Calculated properties

* Ti3CoIr2Al6 (Cmmm): PBEsol (remark: doubtful: it relaxed to a cell whose proportions differ from the given one's by over 8%) formation energy -0.60 eV atom⁻¹
* GaAuCa4 (P4/mmm): SG4 formation energy -0.40 eV atom⁻¹
* InNb4C2S (P-6m2): PBEsol formation energy -0.74 eV atom⁻¹
* ScBa2AsO6 (Fm-3m): SCAN (remark: doubtful: it includes the strain energy of another functional's geometry) formation energy -2.91 eV atom⁻¹